DFT results

With transition-state theory on rev-vdW-DF2//r²SCAN+rVV10 (no better than guessing on published processes), we obtain for the initial uptake of tricarbonyl(trimethylenemethane)ruthenium after the inhibitor butanal (100 Pa; a full layer wherever it stays) on clean Ru(0001) vs. amorphous HfO₂ with 6.7 OH/nm² (precursor at 10 Pa) (remark: this method missed its lab check on sticking probabilities; first steps on ideal surfaces, not a film's selectivity; one patch of a glass that a learned potential made; the limits are for a further step that takes 1 s or no time; this approach missed its lab check on selectivity; uptake on HfO2 is rough; uptake on Ru(0001) may be too high) a log10 uptake-rate ratio, Ru(0001) over HfO₂, at 150 °C (lower bound) of 0.1, a log10 uptake-rate ratio, Ru(0001) over HfO₂, at 250 °C (lower bound) of 0.2, a log10 uptake-rate ratio, Ru(0001) over HfO₂, at 350 °C (lower bound) of 0.2, an upper limit of the common logarithm of the uptake rate on Ru(0001) divided by that on HfO₂, 150 °C of 2.6, an upper limit of the common logarithm of the uptake rate on Ru(0001) divided by that on HfO₂, 250 °C of 2.6 and an upper limit of the common logarithm of the uptake rate on Ru(0001) divided by that on HfO₂, 350 °C of 2.0.